DFT results

cadmium pyrovanadate in #12 by DFT (r2SCAN) => isochoric specific heat at 298 K 0.475 J/(g K)